DFT results

We ran r2SCAN-D4//ωB97X-D3(BJ) on gaseous ZnEt(OMe) (name: ethyl(methoxo)zinc) (remark: not checked against measurements; the ion is at best metastable) and found that its EA_ad is 0.00 eV and its anion vertical electron detachment energy (VEDE) is 0.82 eV.
We ran ωB97M-V//ωB97X-D3(BJ) on gaseous CH3CH2CC (remark: not checked against measurements) and found that its EA_ad is 2.95 eV.